Calculated properties

Formula & Symmetry & System & Functional & Result \\
\hline
RbCuTe & P-6m2 & - & PET-OMat-S (machine-learned potential) & average volume per atom 31.7 Å3/atom \\
AgCuGa2 & I4/mmm & - & r2SCAN & E_f 0.09 eV per atom \\
ZnPb2Br5Cl & Cm, monoclinic & - & r2SCAN & effective mass of electrons 0.55 mₑ \\
ZnCdAt4 & I-4, tetragonal & SL with (m, n) = (1, 1) & PBEsol & polycrystalline shear wave velocity 0.900 km/s; Debye temperature ΘD from the average sound velocity 86.30 K \\